Formula, Space group, Case, Functional, Remark, Result
ZrTiS2Se2, P3m1, "-4.5% biaxial strain in the (0001) plane, other dimensions held", PBE+D3(BJ)-ATM, -, strain-induced change in total energy 40.59 meV per atom; avg. in-plane stress (+ = tension) -7.388 GPa
ScInGa2O6, R3, "+2% uniaxial strain along [1-100], other dimensions held", SevenNet-0 (machine-learned potential), -, strain-induced change in total energy 3.889 meV per atom; axial stress under uniaxial loading (tensile positive) 5.420 GPa
ilmenite sodium metaantimonate, R-3, "+2.4% biaxial strain in the (0001) plane, other dimensions held", PBE, -, strain-induced change in total energy 12.58 meV per atom; avg. in-plane stress (+ = tension) 6.208 GPa
niobium monoarsenide, I41md, +1% biaxial strain in the (110) plane, PET-OMat-S (machine-learned potential), -, strain-induced change in total energy 3.739 meV per atom; avg. in-plane stress (+ = tension) 3.343 GPa
GaAlNP, P3m1, +1.2% uniaxial strain along [11-20], PBEsol, -, strain-induced change in total energy 0.891 meV per atom; axial stress under uniaxial loading (tensile positive) 1.513 GPa
BaSrRu2O6, Imm2, +2.4% biaxial strain in the (001) plane, MACE-MPA-0 (machine-learned potential), -, strain-induced change in total energy 10.50 meV per atom; avg. in-plane stress (+ = tension) 5.253 GPa
WSSe, -, "2D slab, -1.5% biaxial strain in its plane", PBEsol, -, strain-induced change in total energy 7.653 meV per atom; mean in-plane stress (σxx + σyy)/2 (negative in compression) -2.699 N/m
PtNiAl2, P21, +1.6% biaxial strain in the (010) plane, PBEsol, -, strain-induced change in total energy 6.390 meV per atom; avg. in-plane stress (+ = tension) 4.776 GPa
Pb2HfTiO6, P4mm, -0.5% uniaxial strain along [001], MACE-MPA-0+D3(BJ) (machine-learned potential), -, strain-induced change in total energy 0.106 meV per atom; axial stress under uniaxial loading (tensile positive) -0.524 GPa
eta2-AlCu, C2/m, "+2.4% biaxial strain in the (001) plane, other dimensions held", EAM (force field), -, strain-induced change in total energy 17.03 meV per atom; avg. in-plane stress (+ = tension) 6.931 GPa
CaCu5-type LaCo5, -, -1.2% biaxial strain in the (11-20) plane, PET-OMat-S (machine-learned potential), -, strain-induced change in total energy 1.795 meV per atom; avg. in-plane stress (+ = tension) -1.795 GPa
rhombohedral perovskite potassium niobium oxide, -, -1% uniaxial strain along [11-20], CHGNet 0.3.0 (machine-learned potential), -, strain-induced change in total energy 0.470 meV per atom; axial stress under uniaxial loading (tensile positive) -1.050 GPa
aluminium antimonide, -, +1.6% biaxial strain in the (001) plane, MACE-MPA-0 (machine-learned potential), -, strain-induced change in total energy 3.330 meV per atom; avg. in-plane stress (+ = tension) 1.098 GPa
Ti2GeO6, C222, -1.2% uniaxial strain along [100], PBEsol, -, strain-induced change in total energy 0.491 meV per atom; axial stress under uniaxial loading (tensile positive) -0.607 GPa
BaSrHf2O6, P4/mmm, +0.8% biaxial strain in the (110) plane, RPBE, -, strain-induced change in total energy 1.261 meV per atom; avg. in-plane stress (+ = tension) 2.239 GPa
Si2GeO6, C2, +3.6% biaxial strain in the (001) plane, rigid-ion Morse (force field), -, strain-induced change in total energy 7.685 meV per atom; avg. in-plane stress (+ = tension) 2.360 GPa
NaMnH3, Pm-3m, -1.5% biaxial strain in the (111) plane, SevenNet-0 (machine-learned potential), not the ground state, strain-induced change in total energy 1.297 meV per atom; avg. in-plane stress (+ = tension) -1.696 GPa
scandium orthotantalate, P21, +1% uniaxial strain along [100], PET-MAD-S 1.6 (machine-learned potential), -, strain-induced change in total energy 0.905 meV per atom; axial stress under uniaxial loading (tensile positive) 2.683 GPa
ordered Hf0.5Ti0.5O2, P21212, "-3% biaxial strain in the (001) plane, other dimensions held", PBE, doubtful, strain-induced change in total energy 33.30 meV per atom
Sc5InN6, C2/m, +0.5% biaxial strain in the (100) plane, PET-OMat-S (machine-learned potential), -, strain-induced change in total energy 0.734 meV per atom; avg. in-plane stress (+ = tension) 2.017 GPa
SnGeO4, Pnc2, -3% biaxial strain in the (001) plane, r2SCAN, -, strain-induced change in total energy 25.19 meV per atom; avg. in-plane stress (+ = tension) -12.48 GPa
BiInSe3, -, "2D slab, -0.8% biaxial strain in its plane", PBE, -, strain-induced change in total energy 1.029 meV per atom; mean in-plane stress (σxx + σyy)/2 (negative in compression) -0.721 N/m
ordered Zr0.5Ti0.5O2, I-4m2, +1.5% uniaxial strain along [001], rigid-ion Morse (force field), -, strain-induced change in total energy 1.658 meV per atom; axial stress under uniaxial loading (tensile positive) 2.725 GPa
Fe2Co2PtNi, Amm2, "+2% biaxial strain in the (001) plane, other dimensions held", PBE, doubtful, strain-induced change in total energy 11.16 meV per atom
ordered Sn0.75Si0.25O2, Cmmm, +2% biaxial strain in the (100) plane, rigid-ion Morse (force field), -, strain-induced change in total energy 12.43 meV per atom; avg. in-plane stress (+ = tension) 8.727 GPa
Ge3Si13, Pm, +1.5% biaxial strain in the (001) plane, PET-OMat-S (machine-learned potential), -, strain-induced change in total energy 5.678 meV per atom; avg. in-plane stress (+ = tension) 2.805 GPa
HgZn3Se2Te2, P3m1, "+3% biaxial strain in the (0001) plane, other dimensions held", PBEsol+U, -, strain-induced change in total energy 15.41 meV per atom; avg. in-plane stress (+ = tension) 3.003 GPa
Ba3Mo2O7, I4/mmm, -3% biaxial strain in the (110) plane, PET-OMAD-S (machine-learned potential), -, strain-induced change in total energy 20.82 meV per atom; avg. in-plane stress (+ = tension) -8.195 GPa
BST 50/50, Fm-3m, -0.5% uniaxial strain along [110], PET-OMAD-S (machine-learned potential), -, strain-induced change in total energy 0.260 meV per atom; axial stress under uniaxial loading (tensile positive) -1.390 GPa
ordered Ta0.25Nb0.75P, C2, "+2% uniaxial strain along [100], other dimensions held", LDA, -, strain-induced change in total energy 8.831 meV per atom; axial stress under uniaxial loading (tensile positive) 8.911 GPa
Hf2IrAgSn2, R3m, +0.8% uniaxial strain along [1-100], PET-OMat-S+D3(BJ) (machine-learned potential), -, strain-induced change in total energy 0.595 meV per atom; axial stress under uniaxial loading (tensile positive) 1.119 GPa
InAlPAs, P3m1, +1.5% uniaxial strain along [11-20], GFN1-xTB (tight binding), -, strain-induced change in total energy 0.127 meV per atom; axial stress under uniaxial loading (tensile positive) 0.202 GPa